Calculated properties

Compound & Space group & Case & Functional & H adsorption energy (RPBE) [eV] & Cl adsorption energy (RPBE) [eV] & RPBE adsorption energy difference E_ads(H) − E_ads(Cl) [eV] \\
\hline
Fe₃CoAs₈ & P2/m & (1 1 0)-oriented surface, slab: large & RPBE & -0.07 & -0.37 & 0.30 \\